First-principles data

compound; system; method; remark; ΔHf (EF = E_VBM + Eg/2) [eV]
aragonite calcium carbonate; substitutional lithium impurity at the calcium site (Li_Ca), under the most favorable growth conditions for the defect; r2SCAN with HSE06 band edges; further charges may be stable; 0.09